Simulation summary

Crystal & Symmetry & System & Theory & Remark & Result & observed \\
\hline
CuTi2Sb3 & P-4m2 & +3.6% shear strain between [100] and [001] & DFT-r2SCAN & - & average DOS within approximately ±0.2 eV of the Fermi level 0.690 states/eV per atom; strain energy E$_{s}$ 3.500 meV atom⁻¹; shear stress 1.576 GPa & - \\
MnFeRhGe & F-43m & - & DFT-HSE06 & doubtful: the run may have ended in a false, metastable or unconverged electronic or spin state & average DOS within approximately ±0.2 eV of the Fermi level 0.860 states/eV per atom; spin polarization near the Fermi level -60.90 %; highest spin magnetic moment among all atomic sites 3.951 Bohr magnetons & - \\
corundum-type divanadium trioxide & R-3c, rhombohedral & +0.5% biaxial strain in the (11-20) plane & DFT-PBEsol & - & average DOS within approximately ±0.2 eV of the Fermi level 0.304 states/eV per atom; spin polarization near the Fermi level 18.54 %; highest spin magnetic moment among all atomic sites 1.016 Bohr magnetons & unstrained V2O3 (R-3c): ordered moment 1.2 μB (for V) \\
MoCr2Ge & Ama2 & -2% biaxial strain in the (010) plane & DFT-PBEsol & - & average DOS within approximately ±0.2 eV of the Fermi level 0.680 states/eV per atom; strain energy E$_{s}$ 15.72 meV atom⁻¹; mean in-plane normal stress in the tension-positive convention -9.970 GPa & - \\